Simulation summary

When an O atom (neighbours In at 2.11 Å (which has 4 O), In at 2.14 Å (4 O), In at 2.20 Å (5 O), In at 2.32 Å (6 O); 3.58 Å from the defect) at an O vacancy with one H 4.1 Å away (charge 0; as H on metal; the missing O was bonded to 2 In and 1 Zn; the metals nearest to the vacant site are In at 1.8 Å, In at 1.9 Å, Zn at 2.2 Å, Zn at 2.5 Å and In at 3.5 Å) in a-InGaZnO<sub>4</sub> (low density, 5.24 g/cc) is calculated with r2SCAN meta-GGA (remark: not checked against measurements; a learned potential made the glass; this form is never the stable one in HSE06), the isotropic ¹⁷O hyperfine constant a<sub>iso</sub> is -38.8 MHz, the smallest-magnitude ¹⁷O A-tensor principal component is -30.7 MHz, the ¹⁷O hyperfine tensor eigenvalue of second-largest magnitude is -30.8 MHz and the ¹⁷O HFC tensor principal value of greatest magnitude is -55.0 MHz.
We ran r2SCAN+rVV10 on the Pd(001)/P4mm-PbZr<sub>0.5</sub>Ti<sub>0.5</sub>O<sub>3</sub>(001)/Pd(001) junction in short circuit (16 cation planes thick, ending in (Zr,Ti)O2 below and PbO above, ordered alloy, fcc Pd strained to fit the film, single domain, polarized toward the top interface, planes counted from the interface that the polarization points away from) (remark: not checked against measurements) and found that its layer-projected DOS at the Fermi energy, cation layer 1 is 0.039 per eV per cation, its layer-projected DOS at the Fermi energy, cation layer 2 is 0.0039 per eV per cation, its layer-projected DOS at the Fermi energy, cation layer 3 is 0.00060 per eV per cation, its layer-projected DOS at the Fermi energy, cation layer 4 is 0.00017 per eV per cation, its layer-projected DOS at the Fermi energy, cation layer 5 is 1.3e-05 per eV per cation and its layer-projected DOS at the Fermi energy, cation layer 6 is 1e-05 per eV per cation.
When AlH(N(CH3)2)2 adsorbed on Al-terminated D023-ZrAl3(110) is calculated with optB88-vdW//rev-vdW-DF2 (remark: the same calculation in rev-vdW-DF2 missed its lab check on binding energies), the adsorption Gibbs free energy ΔG<sub>ads</sub>(T, p) at T = 200 °C and p = 10 Pa, harmonic approximation is -1.46 eV, the adsorption Gibbs free energy ΔG<sub>ads</sub>(T, p) at T = 300 °C and p = 10 Pa, harmonic approximation is -1.14 eV and the adsorption Gibbs free energy ΔG<sub>ads</sub>(T, p) at T = 400 °C and p = 10 Pa, harmonic approximation is -0.83 eV.
When Pb substituting for Au at the Σ7 (321)[-111] symmetric tilt grain boundary in fcc Au (one Pb atom per 0.32 nm² of boundary, pulled along its normal at 0 K with the lateral lattice held, 44-site bicrystal 5.1 Å across at its narrowest with boundaries 12 Å apart) is calculated with RPBE (remark: not checked against measurements; a rearranged structure's, as its atoms slid first; usually a few % past an instability), the theoretical tensile strength (peak normal stress) is 5.1 GPa.
We ran HSE06 hybrid DFT on an interstitial H atom adjacent to an Y-site vacancy in C-type O<sub>3</sub>Y<sub>2</sub> (charge -1, spin 1/2, on the Y site with 6 O at a mean 2.28 Å, about C1 symmetry, nucleus: Y with 6 O at 2.21 to 2.35 Å, 2.34 Å from the atom with the most spin) (remark: this charge is never the stable one; the isotropic part lacks core polarization) and found that its isotropic HFCC of ⁸⁹Y is 6.25 MHz and its A<sub>dip</sub>(⁸⁹Y) (A∥ = A<sub>iso</sub> + 2A_dip) is 0.16 MHz.
When the dissociation of aqueous [Ag(CH<sub>2</sub>N<sub>5</sub>)(H<sub>2</sub>O)] into H⁺ and [Ag(CH<sub>2</sub>N<sub>5</sub>)(OH)]⁻ (ligand, in any protonation state: 5-aminotetrazolate) is calculated with ωB97M-V/SMD//B3LYP-D4 with 12 explicit outer waters plus a DLPNO-CCSD(T) correction found without them (remark: the same calculation in ωB97M-V/SMD missed its lab check; the method's mean absolute error on like measurements is 1.9 log units), the pK_a at 25 °C is 9.4.
We ran r2SCAN meta-GGA on a native C interstitial adjacent to Mg incorporated on the Si sublattice in 4H-CSi (on the quasi-cubic site of Si, net spin 1 μB at charge +1 and 0 μB at charge 0, in a metastable form at charge +1) (remark: one charge would lose its carrier to a band) and found that its mass-weighted lattice relaxation ΔQ between the +1 and 0 charge states is 0.67 amu^½ Å and its maximum displacement of any atom between the q = +1 and q = 0 geometries is 0.09 angstrom.
When a top Ca atom (originally bonded to 7 F) carrying 1 py (py = pyridine) on CaF<sub>2</sub>(111) (1.52 nm² cell) is calculated with r2SCAN+rVV10, the atoms-in-molecules (AIM) Bader charge of Ca is 1.69 e, the total ligand charge by Bader partitioning is 0.03 e, the outward atomic displacement of Ca is 0.12 angstrom, the shortest bond distance from the Ca atom to the surface is 2.37 angstrom and the number of remaining Ca–surface bonds is 7.
When the gas-phase dissociation Fe(CO)3(py) → Fe(CO)2(py) + CO (py: pyridine) is calculated with ωB97M-V//ωB97X-D3(BJ) (remark: not checked against measurements; spin-contaminated), the energy required to break the bond at T = 0 K is 1.31 eV.
When the recoil ejection of Ga from the surface of pristine GaSb(110) (kick along the outward normal to the Ga atom, which has 3 Ga-Sb bonds to the surface and lies 0.77 Å below the highest atom, 1.58 nm² cell at 0 K, one trajectory after a recoil of 5.505 eV) is calculated with r2SCAN molecular dynamics, the potential energy change at 121.84 fs is 3.50 eV, the potential energy change at 143.61 fs is 3.90 eV, the potential energy change at 173.87 fs is 4.29 eV and the potential energy change at 208.25 fs is 4.50 eV.
When N incorporated on the O sublattice in zircon-type HfO<sub>4</sub>Si (net spin 2 μB at charge +3 and 1 μB at charge +2, in a metastable form at charge +2) is calculated with DD-r2SCAN (remark: one charge is never the lowest (negative U); the same atoms are lower as another defect; the spin is unsure), the mass-weighted lattice relaxation ΔQ between the +3 and +2 charge states is 4.02 amu^½ Å and the maximum displacement of any atom between the q = +3 and q = +2 geometries is 0.60 angstrom.
When a Zn atom (bonded to 5 O; 3.67 Å from the defect) at an O vacancy with one H 2.8 Å away (charge -1; as H on metal; the missing O was bonded to 2 Ga and 1 Zn; the metals nearest to the vacant site are Ga at 1.5 Å, Zn at 1.9 Å, Ga at 2.1 Å, Zn at 3.3 Å and Ga at 3.4 Å) in a-Ga-Zn-O (cation ratio Ga:Zn = 1:1) is calculated with HSE06 on r2SCAN geometries (remark: such values missed their lab check; a learned potential made the glass; metals trap two of the electrons), the ⁶⁷Zn NQCC (C_Q) is 35.3 MHz.
When a Ti atom (in C8H25N4Ti; bonded to 4 N, and to O of the surface) of reacted Ti(NMe2)4 (turned into C8H25N4Ti (with H from the slab, on O)) on hydroxylated (001) face of anatase-phase TiO<sub>2</sub> bearing 4.7 terminal OH groups per square nanometer (coverage 0.78 per nm²) is calculated with r2SCAN ΔSCF on r2SCAN+rVV10 geometries (remark: not checked against measurements; the real surface's full reconstruction is left out; other products may be lower; less sure for a transition metal in a compound), the core-level Ti 2p3/2 binding-energy shift (relative to Ti bonded to 4 N in gaseous Ti(NMe2)4) is 1.22 eV, the initial-state part of the Ti 2p3/2 shift (relative to Ti bonded to 4 N in gaseous Ti(NMe2)4) is 2.27 eV and the final-state (screening) part of the Ti 2p3/2 shift (relative to Ti bonded to 4 N in gaseous Ti(NMe2)4) is -1.05 eV.
We ran PBE0-D3(BJ) on r2SCAN+rVV10 geometries on the reaction Zr-O + H2S → Zr-SH + H-O of one molecule with one Zr-O bond in a-ZrO<sub>2</sub> (at one 1.96 Å bond picked for a low product, with the attacked Zr bonded to 6 O, and the leaving O to 2 Zr at an angle of 146° to the bond) (remark: not checked against measurements; a learned potential made the glass; other bonds change too; the search is unsure in glasses with a metal) and found that its insertion energy of the intact molecule from the gas phase to a site beside the bond in the empty glass is 0.64 eV.
We ran B3LYP-D4/C-PCM on TS1 for cleavage of the Si–N bond of SiF<sub>3</sub>–N(SiH<sub>3</sub>)<sub>2</sub> (silicon nitride cluster model) by aqueous HF (no further explicit waters, etchant at 1 mol/L, associative path; at this point: Si-F forms and H transfer) and found that its interatomic distance r(Si-N) for the bond to the departing group is 1.762 angstrom, its unsigned wavenumber of the imaginary mode is 810 cm-1, its incipient Si–F bond length is 2.283 angstrom and its angle of the bond being formed to the leaving-group bond is 69 degrees.
When the band of the Si-N stretch of NH bonded to Ga and Si (mixed with the skeletal bend at Si bonded to three C and N; one mode per cell) at the reacting site after the step N-H* + SiMe3(NMe2) → N-SiMe3* + HNMe2 on GaN(10-10), with one NH2 on each top Ga and one H on each top N (1.0 nm² cell) is calculated with DFT (PBEsol) (remark: not checked against measurements; another conformer than in r2SCAN+rVV10; the product may have lower forms), the IR intensity per cell with the field normal to the surface is 110 km/mol.
We ran r2SCAN meta-GGA on the recoil ejection of Cl from the surface of initially clean Al(111) with 7.3 Cl atoms added per nm² (kick along the outward normal to the Cl atom, which has 1 Cl-Al bond to the surface and is outermost, 0.83 nm² cell at 0 K) and found that its Cl–Al internuclear separation for the bond holding it to the surface before the recoil is applied is 2.08 angstrom, its net Bader charge of the kicked chlorine atom prior to recoil is -0.80 e and its mean Bader charge ⟨q_Al⟩ of its bonding partners before the recoil is 2.38 e.
When hydrogen transfer from adsorbed Ta(CH<sub>3</sub>O)(NH<sub>3</sub>) to the N-terminated ε-TaN(10-11) surface to form adsorbed Ta(CH<sub>3</sub>O)(NH<sub>2</sub>) is calculated with optB88-vdW//rev-vdW-DF2 (remark: this method puts whole depositions too far uphill), the reaction energy relative to isolated adsorbed species, without coadsorbate interactions is -1.56 eV.
When substitutional Al on the Si site near the interface of SiO<sub>2</sub> on the polar faces of Al<sub>0.25</sub>Ga<sub>0.75</sub>N (5.7 Å into the amorphous SiO2 from interface 2, the N face, (000-1), of Al0.25Ga0.75N against SiO2, at a site bonded to 4 O) is calculated with HSE06 hybrid DFT (remark: one site in one model; this method missed its lab check), the isotropic HFCC (17O) of the atom with the largest spin population, charge state 0 is -44.9 MHz.
We ran binary-encounter-Bethe (BEB) theory on Hartree-Fock orbitals with an ωB97M-V threshold on gaseous Co(CF3)(CO)4 (name: tetracarbonyl(trifluoromethyl)cobalt) (remark: not checked against measurements; its ionization threshold is unsure) and found that its Maxwellian electron-impact ionization rate coefficient at T<sub>e</sub> = 2 eV is 2e-16 m³/s, its Maxwellian electron-impact ionization rate coefficient at T<sub>e</sub> = 3 eV is 1.5e-15 m³/s, its Maxwellian electron-impact ionization rate coefficient at T<sub>e</sub> = 5 eV is 1.1e-14 m³/s and its Maxwellian electron-impact ionization rate coefficient at T<sub>e</sub> = 10 eV is 7.2e-14 m³/s.
We ran r2SCAN ΔSCF on HSE06 geometries on an O atom (bonded to 4 Al at 1.81 to 2.13 Å; 2.3 Å from the defect's centre; 5.0 Å into the amorphous Al2O3 from the interface at the Si face (0001) of 4H-SiC) at an O vacancy (charge 0; 5.3 Å into the amorphous Al2O3 from the interface at the C face (000-1) of 4H-SiC) in a stack of Al2O3 on 4H-SiC(0001) (remark: atoms' shifts narrowly missed their lab check; one small model of the interface; not converged with the cell's size) and found that its O 1s core-electron binding energy shift (ΔCEBE), zeroed at the interior average of the amorphous Al<sub>2</sub>O<sub>3</sub> film without the defect is 0.26 eV.
When an O atom (bonded to 1 Ga and 2 Zn; to 1 Ga and 3 Zn without the defect; 1.71 Å from the defect) at interstitial H (charge +1; as a hydroxyl; nearest metals Zn at 2.3 Å, Zn at 2.4 Å, Ga at 2.5 Å, Zn at 2.8 Å and Zn at 3.0 Å) in a-Ga-Zn-O (cation ratio Ga:Zn = 1:2) is calculated with HSE06 on r2SCAN geometries (remark: such values missed their lab check; a learned potential made the glass), the C_Q(¹⁷O) is 3.64 MHz.
We ran rev-vdW-DF2 on the reaction Co(acac)3* → Co(acac)2* + acac* on Co/Si-terminated CoSi(100) precovered with 2.6 CH3 per nm² (1.56 nm² cell, acac: acetylacetonate) (remark: the surface itself rearranges; DFT didn't follow the whole path; an earlier saddle may be higher) and found that its d(Co–O) at the transition state for the bond being cleaved is 3.34 angstrom, its ν<sub>imag</sub> of the transition state (magnitude, slab frozen) is 12 cm-1, its net Bader charge of the adsorbate at the transition state is -1.77 e and its zero-point energy contribution to the forward activation barrier is -0.05 eV.
When the transition state of the gas-phase protolysis Hf(N(CH3)2)4 + CH3CH(CH3)OH → Hf(CH3CH(CH3)O)(N(CH3)2)3 + HN(CH3)2 (singlet path) is calculated with ωB97X-D3(BJ), the r_Hf–N (breaking bond) is 2.21 angstrom, the Mayer bond order of the scissile hafnium–nitrogen bond is 0.69, the r_H–O (breaking bond) is 1.08 angstrom, the Mayer bond order of the scissile hydrogen–oxygen bond is 0.64, the d(Hf–O) of the forming bond is 2.28 angstrom and the Hf–O Mayer bond order (forming bond) is 0.42.
We ran RPBE on r2SCAN geometries on dissolved Mo in Ni2Si in Pnma (rich limits set by the pure elements or spontaneous vacancies, ignoring other compounds) (remark: not checked against measurements; this route is in doubt) and found that its equilibrium E<sub>a</sub> for interstitial diffusion from the ground-state site, Ni-rich is 4.40 eV and its equilibrium E<sub>a</sub> for interstitial diffusion from the ground-state site, Si-rich is 5.17 eV.
We ran rev-vdW-DF2 on the reaction HfCp2Cl* → HfCp2* + Cl* on Hf/N-terminated HfN(100) and found that its d(Hf–Cl) at the transition state for the bond being cleaved is 3.31 angstrom, its ν<sub>imag</sub> of the transition state (magnitude, slab frozen) is 78 cm-1, its net Bader charge of the adsorbate at the transition state is -1.17 e and its zero-point energy contribution to the forward activation barrier is 0.02 eV.
When Cr incorporated on the Zn sublattice in zincblende SZn in #216 (in its lowest form at each charge) is calculated with HSE06 hybrid DFT (remark: not checked against measurements), the formation enthalpy change ΔH<sub>f</sub> of the defect (q = +1, E<sub>F</sub> = E<sub>VBM</sub>) at -1.5% hydrostatic volumetric strain is 26 meV, the formation enthalpy change ΔH<sub>f</sub> of the defect (q = +1, E<sub>F</sub> = E<sub>VBM</sub>) at +1.5% hydrostatic volumetric strain is -25 meV, the ΔE<sub>f</sub> at -2% biaxial strain in the (001) plane, lowest-energy defect orientation, q = +1, E<sub>F</sub> = E<sub>VBM</sub> is 26 meV, the ΔE<sub>f</sub> at +2% biaxial strain in the (001) plane, lowest-energy defect orientation, q = +1, E<sub>F</sub> = E<sub>VBM</sub> is 8 meV, the formation energy at -1% strain under [110] uniaxial stress relative to the unstrained crystal, charge state +1, energetically most favourable orientation, Fermi level at the valence band maximum is 41 meV and the formation energy at +1% strain under [110] uniaxial stress relative to the unstrained crystal, charge state +1, energetically most favourable orientation, Fermi level at the valence band maximum is -18 meV.
We ran r2SCAN ΔSCF on r2SCAN+rVV10 geometries on a surface Ga atom (bonded to 3 O, and to Zn of the adsorbate; 0.1 Å below the adsorbate-free surface's top heavy atom) beside reacted ZnEt2 (split into C2H5Zn (on Ga and O) and C2H5 (on Ga)) on bare (010) face of beta-Ga<sub>2</sub>O<sub>3</sub> (coverage 0.73 per nm²) (remark: its lab check passed, but had no case like this; the surface is metastable, as it has a lower form; other products may be lower) and found that its Ga 2p3/2 core-level shift with respect to the substrate line is 0.15 eV, its initial-state contribution to the Ga 2p3/2 core-level shift relative to the substrate peak is 0.40 eV and its final-state component of the Ga 2p3/2 CLS (referenced to the substrate line) is -0.25 eV.
We ran r2SCAN+rVV10 on the band of the Si-H stretch of SiH bonded to two Cl and Si (one mode per cell) at the reacting site after the step SiH2Cl2(g) → SiHCl2* + H* (at the two atoms of one dimer (bare Si and bare Si)) on clean Si<sub>0.5</sub>Ge<sub>0.5</sub>(001) with the 2×1 reconstruction (2.5 nm² cell) (remark: not checked against measurements; the product may have lower forms) and found that its IR intensity per cell with the field normal to the surface is 0.7 km/mol.
We ran harmonic transition-state theory on r2SCAN+rVV10//rev-vdW-DF2 on the reaction Al(C2H5)* → Al* + C2H5* on Al-terminated Al3Ti(110) precovered with 10.7 C per nm² (1.4 nm² cell) (remark: the same calculation in rev-vdW-DF2 missed its lab check on clean surfaces' barriers; the surface itself rearranges; the layer rearranges into a lower form than its reference; the layer has a lower arrangement that the search missed; may include a further rebuilding of the surface) and found that its log10 k<sub>b</sub> (s⁻¹ per site, unit coverages) at 300 °C is 3.8.
We ran ωB97M-V/C-PCM//B3LYP-D4 on the aqueous cleavage of the Si-H bond of Si(SiH3)3-H (a cluster model of silicon) by HF (6 further explicit waters, etchant at 1 mol/L, associative path) (remark: this method missed its lab check) and found that its free energy of the pre-reaction complex with respect to the isolated reactants at 25 °C is 33.6 kJ/mol, its G<sub>rel</sub> of the intermediate (adduct, 25 °C, separated reactants as reference) is 99.5 kJ/mol, its ΔG‡ of TS2 (Si–H scission with H transfer, 25 °C) measured from the separated reactants is 107.9 kJ/mol and its relative Gibbs energy of the post-reaction complex (25 °C, separated reactants as zero) is -18.8 kJ/mol.
When cubic SrTiO3 (Pm-3m) with Mo on 3.7% of the Ti sites (6.2×10²⁰ cm⁻³) (periodic array of neutral dopants, at the undoped r2SCAN lattice, site symmetry 4/mmm, no spin-orbit coupling) is calculated with r2SCAN meta-GGA (remark: not checked against measurements; another form is close in energy, and other methods may prefer it; its carriers are neither clearly free nor bound), the ΔE<sub>V</sub> on doping (host-core aligned) is -0.032 eV, the spectral weight retained by the valence band edge is 99 %, the fraction of the valence band edge state on molybdenum is 0.0 % and the E<sub>v</sub>(minority spin) − E<sub>v</sub>(majority spin) is 0.001 eV.